{"formula": "ReSTe", "sg": "F-43m", "xc": "PET-OMAD-S (machine-learned potential)", "K0 [GPa]": 85}
{"formula": "FeAlGe", "sg": "I4mm", "xc": "r2SCAN meta-GGA", "electronic density of states near the Fermi level (within about 0.2 eV) [states/eV per atom]": 0.187, "mean magnitude of the group velocity on the Fermi surface [10⁵ m/s]": 5.591, "degree of spin polarisation around EF [%]": 99.99, "G_VRH [GPa]": 90.65, "isotropic Young's modulus in the Voigt–Reuss–Hill (VRH) scheme [GPa]": 227.2, "C11 [GPa]": 222.0}
{"formula": "alpha-cristobalite SiO2", "sg": "P41212", "case": "+4.5% shear strain between [001] and [110]", "xc": "rSCAN", "reciprocal of the direction-averaged inverse hole effective mass [m₀]": 1.885, "strain-induced change in total energy [meV atom⁻¹]": 6.904, "tangential stress [GPa]": 3.428}
{"formula": "MgPd5Sn", "sg": "P4/mmm", "xc": "PET-OMat-S (machine-learned potential)", "formation energy per atom [eV/atom]": -0.48}
{"formula": "Ir3Ni2Cu", "sg": "P3m1", "xc": "PET-OMat-S (machine-learned potential)", "C44 [GPa]": 71.40, "Hill-averaged Poisson ratio": 0.320, "longitudinal wave velocity of the polycrystalline aggregate [km/s]": 4.830, "polycrystalline shear wave velocity [km/s]": 2.486, "ΘD (elastic) [K]": 351.3}
{"formula": "Mo2CrN", "sg": "P6_3/mmc", "xc": "mBEEF", "magnetic moment [Bohr magnetons per atom]": 0.67}
{"formula": "Co3GaGe2", "sg": "P6/mmm", "xc": "DFT (PBEsol)", "magnetic moment [Bohr magnetons per atom]": 0.11}
{"formula": "ordered W0.2Mo0.8", "sg": "C2/m", "xc": "MACE-MPA-0 (machine-learned potential)", "V/N [Å^3/atom]": 15.7}
{"formula": "La4RuAg3", "sg": "Pmm2", "xc": "HSEsol", "V/N [Å^3/atom]": 26.8}
{"formula": "Y3AlO6", "sg": "Cmc2_1", "case": "at 9 GPa", "xc": "DFT-LDA", "calculated energy gap [eV]": 4.52}
{"formula": "CuAu-ordered CuGaS2", "sg": "P-4m2", "xc": "DFT-LDA", "formation energy per atom [eV/atom]": -0.69}
{"formula": "Zn2Pd6B", "sg": "Fm-3m", "xc": "rVV10", "remark": "doubtful: it includes the strain energy of another functional's geometry", "formation energy per atom [eV/atom]": -0.33}
{"formula": "V8CrRe", "sg": "C2/m", "xc": "MACE-MPA-0 (machine-learned potential)", "K0 [GPa]": 224}
{"formula": "CdTe", "sg": "I4/mmm", "xc": "DFT-LDA", "electronic density of states near the Fermi level (within about 0.2 eV) [states/eV per atom]": 0.338, "mean magnitude of the group velocity on the Fermi surface [10⁵ m/s]": 6.093}
{"formula": "ZnTiN2", "sg": "I4_1/amd", "xc": "HSE06 hybrid DFT", "remark": "doubtful", "calculated Eg (direct) [eV]": 1.542}
{"formula": "TaTiSi", "sg": "P4/nmm", "case": "on the lattice of ZrTiSi", "xc": "DFT-LDA", "electronic density of states near the Fermi level (within about 0.2 eV) [states/eV per atom]": 0.566}
{"formula": "Mg2CdHg2Te5", "sg": "F222", "xc": "PET-OMAD-S (machine-learned potential)", "V/N [Å^3/atom]": 34.0}
{"formula": "LiLuNiSi", "sg": "F-43m", "xc": "r2SCAN meta-GGA", "reciprocal of the direction-averaged inverse hole effective mass [m₀]": 0.318}
{"formula": "Fe3Pd3Co2", "sg": "Pmmm", "xc": "PBEsol+DMFT", "calculated energy gap [eV]": 0.00}
{"formula": "FeIr3", "sg": "Pm-3m", "case": "+0.8% uniaxial strain along [001]", "xc": "BEEF-vdW", "magnetic moment [Bohr magnetons per atom]": 0.00}
{"formula": "cyclododecasulfur (S)", "case": "biaxial ε∥ = +1.6%, (010) plane", "xc": "rev-vdW-DF2", "calculated energy gap [eV]": 2.00, "experiment": "unstrained S (Fddd): band gap = 2.6 eV (300 K)"}
{"formula": "MgZr3C2", "sg": "P63/mmc", "xc": "DFT (PBEsol)", "formation energy per atom [eV/atom]": -0.67}
{"formula": "CrPt6Au", "sg": "P4/mmm", "case": "moments aligned ferromagnetically", "xc": "DFT (PBEsol)", "magnetic moment [Bohr magnetons per atom]": 0.26}
{"formula": "RhSnTe", "sg": "P2_1/c", "case": "biaxial ε∥ = +1.5%, (010) plane", "xc": "MACE-MPA-0 (machine-learned potential)", "strain-induced change in total energy [meV atom⁻¹]": 4.412, "mean in-plane stress σ∥ (positive = tensile) [GPa]": 1.996}